At the r2SCAN+rVV10 level, TiO2 crystallized in the anatase phase ((112)-oriented film under +3% biaxial strain, space group C2/c) (remark: not checked against measurements) shows a total-energy difference (strained minus stress-free cell) of 45.5 meV per formula unit and a ⟨σ∥⟩ (tension positive) of 7.0 GPa.